First-principles data

beta-Si3N4, Au_Si, -3 charge state, Au relaxed off-center, excluding scattering by free carriers, orientationally averaged; PBEsol (partly with r²SCAN force constants) + T-matrix and Boltzmann transport (remark: the same calculation in r2SCAN missed its lab check on dopants that give free carriers; the defect's scattering is probably a little low; this method makes the pure crystal's conductivity far too high); lattice thermal conductivity (LTC) with 1 × 10^17 defects/cm^3 at T = 300 K: 161 W/(m·K); lattice thermal conductivity at 300 K for a defect concentration of 1 × 10¹⁸ cm⁻³: 150 W/(m·K); 300 K lattice thermal conductivity at a defect density of 1E19 cm-3: 99.7 W/(m·K); 300 K lattice thermal conductivity at a defect density of 1E20 cm-3: 34.6 W/(m·K)
diamond cubic Si (Fd-3m), interstitial Hf, charge +2, spin 1, about C3v symmetry, nucleus: Si with 4 Si at 2.34 to 2.45 Å and 1 Hf at 2.85 Å, 2.85 Å from the atom with the most spin, mean of 3 alike; HSE06 (remark: the ground state is unsure); atomic spin population (Voronoi partitioning): 0.125 electrons; spin-up minus spin-down s occupation in the atom's PAW sphere: 0.002 electrons; net p-electron spin within the atom's projector augmented-wave sphere: 0.039 electrons; d-projected spin magnetization within the atom's PAW sphere: 0.001 electrons
clean a-Al2O3 surface, reaction O-[C4H12NSi]* + MoO2Cl2 → O-MoOCl2(O[C4H12NSi])* at a full inhibitor layer of (dimethylamino)trimethylsilane (bound by SiMe3(NMe2) → SiC4H12N* + CH3*; 0.9 per nm²), 1.11 nm² supercell, gas pressure 10 Pa; transition-state theory on HSE06-D3(BJ)//r²SCAN+rVV10 (remark: not checked against measurements; an unconfirmed saddle; one patch of a glass that a learned potential made; with estimated vibrations); log10 of the surface reaction rate constant relative to the adsorbed state, k in s⁻¹, T = 400 °C: -7.3
single Ge atom adsorbed on a suspended 2H-WSe2 monolayer; HSE06 (remark: such values missed their lab check); trap level Et − Ev (0/−): 2.37 eV; trap depth Ec − Et (0/−): -0.29 eV; (0/-1) transition level referenced to vacuum: -3.10 eV
free-standing (101) slab of tetragonal (P42/nmc) ZrO2 with 5 cation layers, Miller indices refer to a 3.6 × 3.6 × 5.2 Å cell, 4 O per 45 Å² cell on each surface replaced by 2 F each; r²SCAN+rVV10 (remark: not checked against measurements); relative energy of the parent bulk polymorph, referenced to bulk monoclinic P21/c: 60.9 meV per cation
loss of H⁺ and H2O from the neutral complex [Ge(H2PO4)(OH)3(H2O)] to form [Ge(HPO4)(OH)3]⁻ in water, ligand, in any protonation state: phosphate; r²SCAN-D4/SMD//B3LYP-D4 with 12 explicit outer waters (remark: the same calculation in ωB97M-V/SMD missed its lab check; the method's mean absolute error on like measurements is 2.6 log units); acid dissociation exponent at 25 °C: 3.7
Al at the coincidence interface of Rh(111) with Al-terminated α-Al2O3(0001), energetically preferred interstitial site, solute coverage of one atom per 0.75 nm², surface unit cells matched 3:1, relative rotation 30°, -2.2% and -2.2% strain on Al2O3; r²SCAN (remark: not checked against measurements; an idealized interface, with no sites tried inside the Al2O3; the cell's two interfaces act on each other across the thin layer; the host has moments that may be an artifact); solute segregation energy, referenced to a substitutional site in bulk Rh (negative values favour segregation): 0.08 eV
Pca2₁ ZrO2 with 3.12% Ta on cation sites and 1.56% N on anion sites, stress-free, single Zr31TaO63N special quasirandom structure, collective polarization reversal through the nonpolar tetragonal intermediate; r²SCAN (remark: the same calculation in r2SCAN+rVV10 missed its lab check; real films switch at far lower fields); intrinsic coercive field from the maximum slope of the switching path, forward: 9.7 MV/cm; intrinsic Ec from the steepest slope of the path (backward): 10.7 MV/cm
OH-terminated α-cristobalite SiO2(101) bearing 4.9 single Si–OH groups per square nanometer, O atom (in AlClHO; bonded to H and Al; accepting an H bond from O) of the adsorbed product of the step O-AlCl2* + H2O → O-AlCl(OH)* + HCl (earlier: AlCl3 monomer binds at O-H and loses Cl as HCl), at a coverage of 0.61/nm²; r²SCAN ΔSCF on r²SCAN+rVV10 geometries (remark: not checked against measurements; the product may have lower forms); shift in O 1s core ionisation energy relative to oxygen attached to 2 H in H2O gas: -1.86 eV; O 1s CLS in the initial-state approximation, relative to O bonded to 2 H in an isolated H2O molecule: 0.06 eV; core-hole screening part of the O 1s CLS relative to O coordinated to 2 H in an isolated H2O molecule: -1.92 eV
amorphous Ga-Zn oxide (Ga:Zn = 1:2), O atom (neighbours Ga at 1.83 Å (which has 4 O), Zn at 1.90 Å (5 O), Zn at 1.94 Å (4 O); 2.51 Å from the defect) at interstitial H (charge 0; as H on metal; nearest metals Zn at 1.7 Å, Zn at 1.9 Å, Zn at 2.9 Å, Zn at 3.0 Å and Ga at 3.1 Å); r²SCAN (remark: a learned potential made the glass; this form is never the stable one in HSE06); s-like net spin within the atom's PAW radius: 0.005 electrons; α minus β p-electron population in the atom's PAW sphere: 0.157 electrons
W (Im-3m, #229), unsupported Ø 0.6 nm nanowire with [110] axial orientation, made, 8 atoms per period; r²SCAN (remark: not checked against measurements; magnetic here, unlike the bulk, perhaps spuriously); energy per atom relative to the bulk crystal at 0 K: 2.460 eV atom⁻¹; effective surface energy γ_eff at 0 K (excess energy per nominal area): 3.72 J/m^2
Al (Fm-3m, #225), pair of boron and oxygen interstitials, supercell of 108 sites, d(B–O) = 4.42 Å, no host neighbors in common, CN(B–Al) = 6, CN(O–Al) = 4; r²SCAN (remark: not checked against measurements); Eb (positive if bound): -0.015 eV
baddeleyite-type HfO2, Mo_i, total magnetic moment 1 μB for q = +5 and 2 μB for q = +4; HISS (remark: the spin is unsure; an unsure charge correction; the host also self-traps holes; such values missed their lab check); vertical emission energy for radiative hole capture at charge state +4: 0.57 eV; vertical hole photoionization energy of the defect in charge state +5: 2.64 eV
gaseous GeCl2(CO), name: carbonyldichlorogermanium; binary-encounter-Bethe (BEB) theory on Hartree-Fock orbitals with an ωB97M-V threshold (remark: not checked against measurements); total electron-impact ionization cross section at 100 eV: 11.6 Å²; total electron-impact ionization cross section at 200 eV: 9.05 Å²; total electron-impact ionization cross section at 500 eV: 5.25 Å²; total electron-impact ionization cross section at 1000 eV: 3.16 Å²
wurtzite GaN (P63mc), interstitial Ru, net spin 0 μB at charge +2 and 1 μB at charge +1; DD-r²SCAN (remark: one charge is never the lowest (negative U); such values missed their lab check); full width at half maximum of the emission band at 0 K for hole capture at charge +1: 0.46 eV
Ca3Al2Si2 (calcium aluminum silicide) (Immm, #71), r2SCAN-relaxed structure, a < b < c; PBEsol; G/A (ballistic) across (001): 0.0686 ×10¹⁵ S/m²; G/A (ballistic) across (100): 0.273 ×10¹⁵ S/m²; G/A (ballistic) across (010): 0.216 ×10¹⁵ S/m²; G/A (ballistic) across (110): 0.262 ×10¹⁵ S/m²; G/A (ballistic) across (101): 0.267 ×10¹⁵ S/m²; G/A (ballistic) across (011): 0.213 ×10¹⁵ S/m²
non-crystalline SiO2 with 1 mol of OH per 6 mol of Si (simulation cell Si36O75H6), one HCl molecule, site of lowest insertion energy in one supercell, nearest atom of the unperturbed glass 2.79 Å from its center, tightest contact H–O 1.69 Å; r²SCAN on r²SCAN+rVV10 geometries (remark: not checked against measurements; the glass is a bond-switching model); solution energy (relative to the free gas, negative if bound): -0.19 eV
S substituting for Si at the coincidence interface of C54 TiSi2(001) with Si-terminated 3C-SiC(111), one solute atom per 0.59 nm², matched at 3:7 surface cells, rotated by 10.7°, SiC strained by 1.6% and 1%, with a the shortest axis and c the longest; PBEsol (remark: the same calculation in r2SCAN missed its lab check; an idealized interface, with no sites tried inside the SiC); Rice-Wang change in work of separation per solute atom, solute on the TiSi2 fracture surface (negative if embrittling): -0.91 eV
CuAl2 intermetallic (I4/mcm, #140), Hf_Al; RPBE + defect scattering theory (remark: not checked against measurements); isotropic average of the dilute-limit defect resistivity per at.%: 9.84 μΩ cm per at.%
interstitial H near the interface of amorphous Al2O3 on amorphous In3GaZn2O8, 2.8 Å into the amorphous In3GaZn2O8 from interface 1, bonded to 1 O at charge +1, bonded to 1 In + 1 Zn at charge -1; TASK (remark: one site in one model; one charge is only metastable; the glass itself may hold the carrier; its depth differs with its charge; the same calculation in HSE06 missed its lab check); thermodynamic transition level ε(+1/-1) relative to the valence band maximum of amorphous In3GaZn2O8: 2.29 eV
V_Al–O_N defect pair at the 180° domain wall on the (21-30) plane of wurtzite AlN, IDB* model, kink interval 2½ cells, step mechanism: kink motion, charge: -2, sites: (0.333, 0.667, 0) and (-0.333, 0.333, 0) in nonpolar parent cell coordinates, wall area per defect: 82 Å²; LDA on r²SCAN+rVV10 geometries (remark: not checked against measurements); pristine-wall migration barrier for the same area of wall: 0.976 eV
electron-impact ion-pair formation from gas-phase SnCl(OH)2 yielding SnCl(OH)⁺ and OH⁻; PBE0-D3(BJ)//ωB97X-D3(BJ) (remark: not checked against measurements); minimum energy thermochemically required for the reaction at 0 K: 9.83 eV
P_W in WSi2(112) (tetragonal, Si-terminated, site depth 5.1 Å); RPBE on rescaled rev-vdW-DF2 geometries (remark: the same calculation in rev-vdW-DF2 missed its lab check on pure metals); ΔE_sub (P from PH3(g) − 3/2 H2(g), W to W(s)): 4.05 eV
am-InGaZnO4, O atom (bonded to 3 Ga at 1.85 to 1.99 Å), no defects, quench #2; HSE06 on r²SCAN geometries (remark: such values missed their lab check; a learned potential made the glass); ¹⁷O quadrupolar coupling constant C_Q: -2.96 MHz